Simulation summary

BaCa3Rh (Imm2) by r²SCAN -> reflectance (450 nm) 46 %, reflectance (550 nm) 49 %, reflectance (633 nm) 51 %, reflectance (650 nm) 52 %
TiTaNi (Fddd, orthorhombic) by r²SCAN -> states at Fermi level with spin-orbit coupling 0.88 per eV per atom, cohesive energy with spin-orbit coupling 5.83 eV/atom
Gd2Ni7 (R-3m, rhombohedral) by r²SCAN -> nearest neighbours (Ni–Ni) 2.41 Å, nearest neighbours (Gd–Ni) 2.81 Å
OsBr2F2 (Cmmm, orthorhombic) by r2SCAN+rVV10 -> electron density of states mass 4.6 m_e, effective density of conduction states at 300 K 2.5e+20 per cm³, distance to the next conduction band of its spin 0.13 eV, hole mass 1.3 m_e, hole density of states mass 2.2 m_e, effective density of valence states at 300 K 8.1e+19 per cm³